First-principles data

Within GGA-PBEsol, the (10-10) surface of CaMg2 (space group P63/mmc) (5.4 Å film) is found to have a workfunction of 3.03 eV.

The (100) surface of Ti2Ni2GeSi (space group Pmn21) (7.3 Å film) was studied in DFT-LDA, where its workfunction equals 4.69 eV.

The (110) facet of MoB<sub>4</sub> (space group Immm, orthorhombic) (slab thickness = 7.6 Å) was studied in GGA-PBEsol, where its workfunction equals 5.10 eV.

Within GGA-PBE, the (001) facet of Ti<sub>2</sub>NbN<sub>3</sub> (space group I4/mmm, tetragonal) (slab thickness = 6.5 Å) is found to have a workfunction of 3.08 eV.

Within r²SCAN, the (010) surface of CoAl6 (space group Immm) (5.6 Å film) is found to have a workfunction of 4.44 eV.

Within GGA-PBE, the (110) facet of CaAl<sub>2</sub>C<sub>2</sub> (space group P2/m, monoclinic) (slab thickness = 10.0 Å) is found to have a workfunction of 3.31 eV.

Within DFT-LDA, the (100) facet of ScVSn<sub>2</sub> (space group Pmn2<sub>1</sub>, orthorhombic) (slab thickness = 6.4 Å) is found to have a workfunction of 3.69 eV.

The (100) facet of Pt<sub>3</sub>Au<sub>2</sub>Cu (space group C2/m, monoclinic) (slab thickness = 8.6 Å) was studied in GGA-PBE, where its workfunction equals 5.29 eV.

The (010) facet of ordered TaAs<sub>1.5</sub>P<sub>0.5</sub> (space group Cm, monoclinic) (slab thickness = 6.7 Å) was studied in r²SCAN, where its workfunction equals 4.64 eV.

Within GGA-PBE, the (11-20) facet of CuMnSe<sub>2</sub> (space group R-3m, rhombohedral) (slab thickness = 7.4 Å) is found to have a workfunction of 4.79 eV.

Within PBE+D3(BJ), an ultrathin sheet of GeSSe (space group P3m1, trigonal) (3-layer) (remark: doubtful) is found to have a workfunction of 5.48 eV.

Within revPBE, the (10-10) facet of HfTa<sub>2</sub>C<sub>3</sub> (space group P-3m1, trigonal) (slab thickness = 8.3 Å) is found to have a workfunction of 3.99 eV.

The (11-20) facet of Si<sub>2</sub>CGe (space group R3m, rhombohedral) (slab thickness = 10.1 Å) was studied in GGA-PBEsol, where its workfunction equals 4.48 eV.

The (010) facet of IrPtSi<sub>2</sub> (space group P2<sub>1</sub>/m, monoclinic) (slab thickness = 3.5 Å) was studied in PW91, where its workfunction equals 4.77 eV.

The (001) surface of rock-salt HfC (space group Fm-3m) (11.5 Å film) was studied in GGA-PBEsol, where its workfunction equals 4.27 eV. As measured, HfC (Fm-3m) has a work function of 4 eV.

The (100) facet of HfTa<sub>2</sub>O<sub>6</sub> (space group I4/mmm, tetragonal) (slab thickness = 7.1 Å) was studied in GGA-PBEsol, where its workfunction equals 3.03 eV.